Computed values

Sn5Ge7 in P3, P substituting for Ge (next to 1 Ge and 3 Sn), 1 in 21 by HSE (remark: doubtful) -> ΔE$_{sub}$ 0.2 eV
CoAuSn$_{6}$ intermetallic in No. 148, Fe substitutional on Co, 1 in 4 by r²SCAN -> ΔE$_{sub}$ 0.7 eV
Ga4NP2Sb in Pmm2, Se substituting for Sb, 1 in 4 by r2SCAN+SOC -> ΔE$_{sub}$ -1.2 eV
Cd3ZnTe4 in Pm, In substituting for Cd (site 1 of 3), 1 in 12 by GGA-PBEsol (remark: doubtful) -> ΔE$_{sub}$ 0.9 eV
Sc2Hf2Co3 in R-3m, Zr substituting for Sc, 1 in 8 by r2SCAN+SOC -> ΔE$_{sub}$ 0.2 eV
D022 NbAl3 in I4/mmm, Be substituting for Al (site 2 of 2), 1 in 27 by r²SCAN -> ΔE$_{sub}$ 0.9 eV
ZnIn$_{2}$S$_{2}$Se$_{2}$ in No. 1, As substitutional on Se (site 2 of 2), 1 in 10 by PET-OMat-S (machine-learned potential) -> ΔE$_{sub}$ 1.7 eV
francium yttrium indium iodide (Fr$_{2}$YInI$_{6}$) in No. 225, Br substitutional on I, 1 in 24 by PET-MAD-S 1.6 (machine-learned potential) -> ΔE$_{sub}$ -0.6 eV
monoclinic LaTaO$_{4}$, Cd substitutional on Ta, 1 in 4 by r²SCAN -> ΔE$_{sub}$ 12.3 eV
chalcopyrite MgGeP$_{2}$, Pd substitutional on Ge, 1 in 10 by GGA-PBEsol -> ΔE$_{sub}$ 1.7 eV
titanium telluride (Ti$_{5}$Te$_{4}$) in No. 87, S substitutional on Te, 1 in 12 by BEEF-vdW (remark: doubtful: it includes the strain energy of another functional's geometry) -> ΔE$_{sub}$ -1.1 eV
hafnium telluride (HfTe$_{3}$) in No. 11, Nb substitutional on Hf, 1 in 8 by rVV10 (remark: doubtful) -> ΔE$_{sub}$ 1.0 eV
Zr$_{2}$InGa$_{2}$ intermetallic in No. 127, Al substitutional on Ga, 1 in 12 by DFT-LDA (remark: doubtful: it includes the strain energy of another functional's geometry) -> ΔE$_{sub}$ 0.4 eV
Ba2Pt6GeAs in R-3m, Pb substituting for As, 1 in 4 by rev-vdW-DF2 (remark: doubtful: it includes the strain energy of another functional's geometry) -> ΔE$_{sub}$ 2.6 eV
Cu2CdSnSTe3 in Cm, Bi substituting for Te (site 2 of 2), 1 in 12 by HSE (remark: doubtful: a missing or small moment may come from starting with too little spin, or none) -> ΔE$_{sub}$ 1.6 eV
famatinite-type Cu$_{3}$SbSe$_{4}$, Hf substitutional on Sb, 1 in 4 by vdW-DF3-opt2 (remark: doubtful: it includes the strain energy of another functional's geometry) -> ΔE$_{sub}$ -2.5 eV
CaPdCuZn intermetallic in No. 160, La substitutional on Ca, 1 in 8 by r2SCAN+SOC (remark: doubtful: it includes the strain energy of another functional's geometry) -> ΔE$_{sub}$ -0.4 eV
Al$_{2}$CS in No. 115, Zn substitutional on Al, 1 in 16 by SevenNet-l3i5 (machine-learned potential) -> ΔE$_{sub}$ 2.3 eV
calcium manganese ruthenium silicide (CaMnRuSi$_{2}$) in No. 119, Ge substitutional on Si, 1 in 10 by WC (remark: doubtful: it includes the strain energy of another functional's geometry) -> ΔE$_{sub}$ 0.4 eV
hexagonal La$_{2}$O$_{3}$, Ti substitutional on La, 1 in 18 by r²SCAN (remark: doubtful: the run may have ended in a false, metastable or unconverged electronic or spin state) -> ΔE$_{sub}$ 2.4 eV
zirconium copper germanide (ZrCuGe$_{2}$) in No. 129, Ag substitutional on Cu, 1 in 8 by HSE -> ΔE$_{sub}$ 0.7 eV
strontium silver bismuth selenide (SrAgBiSe$_{3}$) in No. 11, Hf substitutional on Bi, 1 in 4 by HSE -> ΔE$_{sub}$ -2.0 eV
Sn$_{2}$Si$_{5}$C$_{6}$Ge in No. 160, N substitutional on C (site 4 of 6), 1 in 18 by DFT-LDA (remark: doubtful: it includes the strain energy of another functional's geometry) -> ΔE$_{sub}$ -0.6 eV
Sn$_{4}$GeSi$_{7}$ in No. 1, Bi substitutional on Sn (site 2 of 4), 1 in 12 by r²SCAN -> ΔE$_{sub}$ 0.9 eV